First-principles data

Formula & Case & Functional & Remark & ΔE$_{B}$(O 1s, initial state) with respect to the pristine-film O average [eV] & Defect-induced initial-state shift in the O 1s binding energy of the same atom [eV] \\
\hline
amorphous 2:1:1 indium-gallium-zinc oxide & O atom (bonded to 1 Ga and 3 Zn; 3.37 Å from the defect) at interstitial H (charge +1; as a hydroxyl; nearest metals Ga at 2.3 Å, In at 2.4 Å, Ga at 2.5 Å, Ga at 2.8 Å and In at 3.0 Å) & DFT-r2SCAN & not checked against measurements; a learned potential made the glass; without the cell's charged background, about 0.2 eV higher per unit of positive charge; with the core hole its sign may differ & 0.59 & 0.06 \\
reduced-density amorphous InGaZnO$_{4}$ (ρ = 4.75 g cm⁻³) & O atom (bonded to 1 In and 2 Ga; 3.22 Å from the defect) at an O vacancy (charge +2; the missing O was bonded to 2 In and 1 Ga; nearest metals In at 1.9 Å, In at 2.5 Å, Ga at 2.7 Å, Ga at 3.4 Å and In at 3.8 Å) & DFT-r2SCAN & not checked against measurements; a learned potential made the glass; without the cell's charged background, about 0.2 eV higher per unit of positive charge; with the core hole its sign may differ & -0.06 & -0.01 \\
amorphous 2:3:1 indium-gallium-zinc oxide & O atom (neighbours Ga at 1.85 Å (which has 4 O), Ga at 1.86 Å (4 O), In at 2.13 Å (5 O); 3.92 Å from the defect) at an O vacancy (charge 0; the missing O was bonded to 1 In and 3 Ga; nearest metals In at 1.8 Å, Ga at 2.0 Å, Ga at 2.3 Å, Ga at 2.3 Å and Zn at 3.5 Å) & DFT-r2SCAN & not checked against measurements; a learned potential made the glass; with the core hole its sign may differ & 0.23 & 0.70 \\
amorphous 1:1:2 indium-gallium-zinc oxide & O atom (bonded to 1 In, 1 Ga and 1 Zn; 2.86 Å from the defect) at interstitial H (charge +1; as a hydroxyl; nearest metals Ga at 2.5 Å, Zn at 2.6 Å, Zn at 2.6 Å, Ga at 2.7 Å and In at 2.7 Å) & DFT-r2SCAN & not checked against measurements; a learned potential made the glass; without the cell's charged background, about 0.2 eV higher per unit of positive charge; with the core hole its sign may differ & -0.12 & 0.04 \\
amorphous 3:1:2 indium-gallium-zinc oxide & O atom (bonded to 3 In and 1 Zn; 3.26 Å from the defect) at interstitial H (charge +1; as a hydroxyl; nearest metals Ga at 2.4 Å, In at 2.6 Å, In at 2.6 Å, Zn at 2.7 Å and In at 2.8 Å) & DFT-r2SCAN & not checked against measurements; a learned potential made the glass; without the cell's charged background, about 0.2 eV higher per unit of positive charge; with the core hole its sign may differ & 0.10 & 0.25 \\
non-crystalline In-Zn oxide of metal composition In:Zn = 1:2 & O atom (bonded to 2 In and 2 Zn; 2.71 Å from the defect) at an O vacancy holding two H (charge +2; as one H on metal and a hydroxyl; the missing O was bonded to 2 In and 2 Zn; nearest metals Zn at 2.0 Å, In at 2.1 Å, In at 2.6 Å, Zn at 3.0 Å and Zn at 3.0 Å) & DFT-r2SCAN & not checked against measurements; a learned potential made the glass; without the cell's charged background, about 0.2 eV higher per unit of positive charge; with the core hole its sign may differ & 0.86 & 0.10 \\
non-crystalline In-Zn oxide of metal composition In:Zn = 1:3 & O atom (bonded to 3 In and 1 Zn; 3.56 Å from the defect) at an O vacancy holding two H (charge +2; as one H on metal and a hydroxyl; the missing O was bonded to 1 In and 3 Zn; nearest metals Zn at 1.9 Å, Zn at 1.9 Å, In at 2.4 Å, Zn at 2.5 Å and Zn at 3.0 Å) & DFT-r2SCAN & not checked against measurements; a learned potential made the glass; without the cell's charged background, about 0.2 eV higher per unit of positive charge; with the core hole its sign may differ & -0.13 & 0.23 \\
amorphous 1:4:1 indium-gallium-zinc oxide & O atom (bonded to 1 In and 2 Ga; 3.12 Å from the defect) at interstitial H (charge +1; as a hydroxyl; nearest metals Ga at 2.5 Å, Zn at 2.5 Å, In at 3.0 Å, Ga at 3.4 Å and In at 3.4 Å) & DFT-r2SCAN & not checked against measurements; a learned potential made the glass; without the cell's charged background, about 0.2 eV higher per unit of positive charge; with the core hole its sign may differ & 0.36 & 0.10 \\
amorphous 2:1:2 indium-gallium-zinc oxide & O atom (bonded to 1 In, 1 Ga and 2 Zn; 3.92 Å from the defect) at interstitial H (charge -1; as a hydroxyl; nearest metals Zn at 2.6 Å, In at 2.7 Å, In at 2.7 Å, Zn at 2.9 Å and In at 2.9 Å) & DFT-r2SCAN & not checked against measurements; a learned potential made the glass; it may ionize in a larger cell; metals trap two of the electrons, and in HSE06 such forms are almost never as stable as charge +1; without the cell's charged background, about 0.2 eV higher per unit of positive charge; with the core hole its sign may differ & 0.14 & -0.06 \\
amorphous 1:3:2 indium-gallium-zinc oxide & O atom (bonded to 2 Ga and 1 Zn; 3.79 Å from the defect) at interstitial H (charge -1; as a hydroxyl; nearest metals Zn at 2.2 Å, Ga at 2.5 Å, Ga at 2.7 Å, In at 2.8 Å and Ga at 3.0 Å) & DFT-r2SCAN & not checked against measurements; a learned potential made the glass; it may ionize in a larger cell; metals trap two of the electrons, and in HSE06 such forms are almost never as stable as charge +1; includes a lasting rearrangement of the glass; without the cell's charged background, about 0.2 eV higher per unit of positive charge; with the core hole its sign may differ & -0.15 & 0.06 \\
non-crystalline In-Ga oxide of metal composition In:Ga = 1:1 & O atom (bonded to 1 In and 2 Ga; 3.75 Å from the defect) at an O vacancy holding one H (charge -1; as H on metal; the missing O was bonded to 4 In; nearest metals In at 2.1 Å, In at 2.3 Å, In at 2.3 Å, In at 2.6 Å and Ga at 3.1 Å) & DFT-r2SCAN & not checked against measurements; a learned potential made the glass; it may ionize in a larger cell; metals trap two of the electrons, and in HSE06 such forms are almost never as stable as charge +1; without the cell's charged background, about 0.2 eV higher per unit of positive charge; with the core hole its sign may differ & -0.10 & -0.48 \\
Ga$_{2}$O$_{3}$ with an amorphous structure & O atom (bonded to 3 Ga; 3.73 Å from the defect) at interstitial H (charge -1; as a hydroxyl; nearest metals Ga at 2.6 Å, Ga at 2.6 Å, Ga at 2.8 Å, Ga at 2.9 Å and Ga at 3.1 Å) & DFT-r2SCAN & not checked against measurements; a learned potential made the glass; metals trap two of the electrons, and in HSE06 such forms are almost never as stable as charge +1; includes a lasting rearrangement of the glass; without the cell's charged background, about 0.2 eV higher per unit of positive charge; with the core hole its sign may differ & 0.33 & 0.10 \\